First-principles data

MnScAlS₂Se₂ (P1)
functional: HSE06 hybrid DFT
remark: doubtful: the cell and its end members may not have kept one structure
mixing enthalpy with respect to P1 MnSc₂S₂Se₂ and P1 MnAl₂S₂Se₂: 1.455 meV atom⁻¹